Simulation summary

Within a collision-limit estimate on ωB97M-V//PBE0-D3(BJ) with Lindemann falloff, the gas-phase reaction AlH(CH3)Cl → AlH(CH3) + Cl (remark: not checked against measurements) is found to have a log k upper limit (base 10, k in s⁻¹) at 300 °C and 100 Pa N2 of -30.6.
Within a collision-limit estimate on r2SCAN-D4//PBE0-D3(BJ) with Lindemann falloff, the gas-phase reaction TiCl4 → TiCl3 + Cl (remark: not checked against measurements) is found to have a log k upper limit (base 10, k in s⁻¹) at 300 °C and 100 Pa N2 of -20.2.
Within a collision-limit estimate on r2SCAN-D4//PBE0-D3(BJ) with Lindemann falloff, the gas-phase reaction CH3CHCHN(CH3)CH3 → CH3N(CH3)CHCHCH2 + H (remark: not checked against measurements) is found to have a log k upper limit (base 10, k in s⁻¹) at 300 °C and 100 Pa N2 of -13.1.
Within a collision-limit estimate on r2SCAN-D4//PBE0-D3(BJ) with Lindemann falloff, the gas-phase reaction SiBrI3 → SiBrI2 + I (remark: not checked against measurements) is found to have a log k upper limit (base 10, k in s⁻¹) at 300 °C and 100 Pa N2 of -8.0.
Within a collision-limit estimate on r2SCAN-D4//PBE0-D3(BJ) with Lindemann falloff, the gas-phase reaction CF4 → CF3 + F (remark: not checked against measurements) is found to have a log k upper limit (base 10, k in s⁻¹) at 300 °C and 100 Pa N2 of -31.8.
the gas-phase reaction CH3C(CH2)NCH2 → CH2CNCH2 + CH3 was studied in a collision-limit estimate on CCSD(T)//PBE0-D3(BJ) with Lindemann falloff (remark: not checked against measurements), where its log k upper limit (base 10, k in s⁻¹) at 300 °C and 100 Pa N2 equals -14.9.
Within a collision-limit estimate on r2SCAN-D4//PBE0-D3(BJ) with Lindemann falloff, the gas-phase reaction BH2OH → BH2O + H (remark: not checked against measurements) is found to have a log k upper limit (base 10, k in s⁻¹) at 300 °C and 100 Pa N2 of -21.8.
Within a collision-limit estimate on PBE0-D3(BJ) with Lindemann falloff, the gas-phase reaction Zr(CH3)2Cp2 → Zr(CH3)Cp2 + CH3 (remark: not checked against measurements) is found to have a log k upper limit (base 10, k in s⁻¹) at 300 °C and 100 Pa N2 of -4.1.
the gas-phase reaction SiCl2I2 → SiCl2I + I was studied in a collision-limit estimate on PBE0-D3(BJ) with Lindemann falloff (remark: not checked against measurements), where its log k upper limit (base 10, k in s⁻¹) at 300 °C and 100 Pa N2 equals -10.2.
Within a collision-limit estimate on CCSD(T)//PBE0-D3(BJ) with Lindemann falloff, the gas-phase reaction Al(C2H5)2Br → Al(C2H5)(CH2)Br + CH3 (remark: not checked against measurements) is found to have a log k upper limit (base 10, k in s⁻¹) at 300 °C and 100 Pa N2 of -11.7.
the gas-phase reaction Al(CH3CH(CH3)O)Cl2 → AlCl2 + CH3CH(CH3)O was studied in a collision-limit estimate on ωB97M-V//PBE0-D3(BJ) with Lindemann falloff (remark: not checked against measurements), where its log k upper limit (base 10, k in s⁻¹) at 300 °C and 100 Pa N2 equals -24.0.
Within a collision-limit estimate on PBE0-D3(BJ) with Lindemann falloff, the gas-phase reaction Al(N(CH3)2)2(CH3) → Al(N(CH3)2)2 + CH3 (remark: not checked against measurements) is found to have a log k upper limit (base 10, k in s⁻¹) at 300 °C and 100 Pa N2 of -13.0.
Within a collision-limit estimate on ωB97M-V//PBE0-D3(BJ) with Lindemann falloff, the gas-phase reaction SiHBr3 → SiBr3 + H (remark: not checked against measurements) is found to have a log k upper limit (base 10, k in s⁻¹) at 300 °C and 100 Pa N2 of -18.0.
Within a collision-limit estimate on CCSD(T)//PBE0-D3(BJ) with Lindemann falloff, the gas-phase reaction Al(iPr-amd)Cl2 → AlCl2 + iPr-amd (iPr-amd: N,N'-diisopropylacetamidinate) (remark: not checked against measurements) is found to have a log k upper limit (base 10, k in s⁻¹) at 300 °C and 100 Pa N2 of -27.8.
the gas-phase reaction Si(CH3)3(OC(CH3)(CHC(CH3)(O))) → Si(CH3)3(OC(CH2)(CHC(CH3)(O))) + H was studied in a collision-limit estimate on ωB97M-V//PBE0-D3(BJ) with Lindemann falloff (remark: not checked against measurements), where its log k upper limit (base 10, k in s⁻¹) at 300 °C and 100 Pa N2 equals -17.0.
Within a collision-limit estimate on CCSD(T)//PBE0-D3(BJ) with Lindemann falloff, the gas-phase reaction Mo((CH3)3CN)2Cl2 → Mo((CH3)3CN)Cl2 + (CH3)3CN (remark: not checked against measurements; a species has a lower, rearranged form) is found to have a log k upper limit (base 10, k in s⁻¹) at 300 °C and 100 Pa N2 of -19.7.
Within a collision-limit estimate on ωB97M(2)//PBE0-D3(BJ) with Lindemann falloff, the gas-phase reaction Al(C2H5)2(CH3O) → Al(C2H5)2 + CH3O (remark: not checked against measurements) is found to have a log k upper limit (base 10, k in s⁻¹) at 300 °C and 100 Pa N2 of -25.6.
the gas-phase reaction CH3CH(CH3)NHCCH → CH3CHCH3 + CHCNH was studied in a collision-limit estimate on r2SCAN-D4//PBE0-D3(BJ) with Lindemann falloff (remark: not checked against measurements), where its log k upper limit (base 10, k in s⁻¹) at 300 °C and 100 Pa N2 equals -1.6.
Within a collision-limit estimate on ωB97M(2)//PBE0-D3(BJ) with Lindemann falloff, the gas-phase reaction Ru(chd)(CO)3 → Ru(CO)3 + chd (chd: 1,3-cyclohexadiene) (remark: not checked against measurements) is found to have a log k upper limit (base 10, k in s⁻¹) at 300 °C and 100 Pa N2 of -7.1.
the gas-phase reaction NH2CH2CH2NH2 → CH2CH2NH2 + NH2 was studied in a collision-limit estimate on r2SCAN-D4//PBE0-D3(BJ) with Lindemann falloff (remark: not checked against measurements), where its log k upper limit (base 10, k in s⁻¹) at 300 °C and 100 Pa N2 equals -10.6.
Within a collision-limit estimate on r2SCAN-D4//PBE0-D3(BJ) with Lindemann falloff, the gas-phase reaction Hdmap → CH3NCH2CH(CH3)OH + CH3 (Hdmap: 1-dimethylamino-2-propanol) (remark: not checked against measurements) is found to have a log k upper limit (base 10, k in s⁻¹) at 300 °C and 100 Pa N2 of -6.4.
Within transition-state theory on PBE0-D3(BJ) with Lindemann falloff, the gas-phase reaction Al(EtCp)(CH3)2 → Al(CH3)3 + cyclo[C(CH2)CHCHCHCH] (remark: the same calculation in ωB97M-V missed its lab check on main-group rates; a bond opens before this saddle, over an unknown barrier) is found to have a log k upper limit (base 10, k in s⁻¹) at 300 °C and 100 Pa N2 of -4.6.
the gas-phase reaction Al(CH3CH(CH2)CH3)2I → Al(CH3CH(CH2)CH3)I + CH3CH(CH2)CH3 was studied in a collision-limit estimate on PBE0-D3(BJ) with Lindemann falloff (remark: not checked against measurements), where its log k upper limit (base 10, k in s⁻¹) at 300 °C and 100 Pa N2 equals -7.3.
Within a collision-limit estimate on ωB97M-V//PBE0-D3(BJ) with Lindemann falloff, the gas-phase reaction TiI3 → TiI2 + I (remark: not checked against measurements; unsure, as CCSD(T) disagrees) is found to have a log k upper limit (base 10, k in s⁻¹) at 300 °C and 100 Pa N2 of -9.6.